formula; space group; method; average volume per atom [Å^3/atom]
orthorhombic ZrCuRbSe3; #63; PBE; 26.2
Nb2SnC MAX phase; P63/mmc; B3LYP; 16.2